Simulation summary

| compound | system | method | remark | result |
|---|---|---|---|---|
| hydroxylated α-cristobalite SiO2(101) (4.9 OH/nm², single silanols) | etch step (*O)3Si(CH3) + HCl(g) → (*O)3SiCl + CH4(g) (HCl replacing CH3), cell area 1.63 nm² | r²SCAN+rVV10 | - | zero-point energy correction to the barrier relative to the adsorbed reactant 0.02 eV; vibrational zero-point correction to the saddle-point energy relative to the infinitely separated reactants 0.08 eV; ZPE correction to the reactant adsorption energy 0.05 eV; ΔE_ZPE (separated reactants → separated products) 0.07 eV |
| Si(100)-(2×1), with one Cl on each dimer atom | etch step (*Si)2SiCl2 + Cl2(g) → (*Si)SiCl3 + *SiCl (Cl2 breaking the Si-Si back bond; once the site has reacted with 1 Cl2), 1.18 nm² cell | r²SCAN+rVV10 | includes the strain of a crowded layer | ZPE correction to the activation energy from the adsorbed state 0.00 eV; change in zero-point energy from the separated reactants to the transition state 0.01 eV; zero-point correction to the adsorption energy before reaction 0.01 eV; reaction ZPE change, ΔZPE_rxn (product minus separated reactants) 0.05 eV |
| H-terminated Si(001)-(2×1) | reaction SnH4(g) + H* → SnH3* + H2(g) (exchange with a surface group; the two bonds swap partners) at a surface Ge atom next to Ge, 2.36 nm² supercell | r²SCAN+rVV10 | - | ZPE correction to the activation barrier, relative to the adsorbed state -0.01 eV; ZPE contribution to the saddle-point energy relative to the separated reactants 0.02 eV; zero-point energy correction to the adsorption energy before reaction 0.03 eV; ZPE(separated products) − ZPE(separated reactants) -0.08 eV |
| clean Si(001)-(2×1) with a subsurface C atom under the reaction site | reaction AsH3(g) → AsH2* + H* (dissociative adsorption) at the two atoms of one dimer (bare Si and bare Si), 2.36 nm² supercell | r²SCAN+rVV10 | - | ZPE correction to the activation barrier, relative to the adsorbed state -0.08 eV; ZPE contribution to the saddle-point energy relative to the separated reactants -0.01 eV; zero-point energy correction to the adsorption energy before reaction 0.07 eV; difference in zero-point energy between the product and the separated reactants (product minus reactants) 0.07 eV |
| Ir(111) at a terrace loading of 3.9 Br/nm² | etch step *IrBr2 + *Br → IrBr3(g) (the Ir is an adatom, and takes Br from the terrace), 1.02 nm² supercell | r²SCAN+rVV10 | the saddle may be that of another motion | zero-point correction to the activation barrier 0.00 eV |
| amorphous HfO2 surface bearing 6.7 OH per square nanometre | etch step *Hf + *OH + HF(g) + H2O(g) → *Hf-F + H2O(g) + H2O(g) (HF turning OH into H2O, with H2O as the proton's relay), 1.19 nm² supercell | r²SCAN+rVV10 | one patch of a glass that a learned potential made | ZPE correction to the activation energy from the adsorbed state -0.06 eV; change in zero-point energy from the separated reactants to the transition state 0.10 eV; zero-point-energy correction to the reactant co-adsorption energy before reaction 0.16 eV; ZPVE correction to ΔE_rxn (separated products relative to separated reactants) 0.00 eV |
| GaAs(111)B-2×2 free of foreign adsorbates | reaction Al(CH3)3(g) → Al(CH3)2* + CH3* (dissociative adsorption) at two atoms of one trimer (bare As and bare As), 1.66 nm² supercell | r²SCAN+rVV10 | - | ZPE correction to the activation barrier, relative to the adsorbed state 0.00 eV; ZPE contribution to the saddle-point energy relative to the separated reactants 0.04 eV; zero-point energy correction to the adsorption energy before reaction 0.03 eV; difference in zero-point energy between the product and the separated reactants (product minus reactants) 0.10 eV |
| H/Ge(001)-(2×1), H-covered everywhere but the reaction site | reaction SiH3* + H* → SiH2* + H2(g) (elimination from an adsorbed fragment; the group's H leaves with the other site's H) at the two atoms of one dimer (Ge-SiH3 and Ge-H), 2.56 nm² supercell | r²SCAN+rVV10 | - | zero-point correction to the activation barrier -0.15 eV |